Calculated properties

Within hybrid DFT (HSE06), the V_Si-H_i complex in silicon-I (net charge 0, electron spin 1/2, roughly Cs local symmetry) is found to have a total net spin on hydrogen atoms of 0.05 electrons and a total net spin on silicon atoms of 0.95 electrons. The H_i-O_i complex in cubic indium oxide (charge state 0, total spin 1/2, approximate point group C1) was studied in r²SCAN on HSE06 geometries (remark: this charge is never the stable one), where its total net spin on hydrogen atoms equals 0.00 electrons, its total net spin on indium atoms equals -0.02 electrons and its total net spin on oxygen atoms equals 1.02 electrons.